Computed values

Formula, Symmetry, System, Method, Magnetization M [Bohr magnetons per atom]
Fe5PtCoNi3, No. 99, -0.8% biaxial strain in the (001) plane, PBEsol, 1.7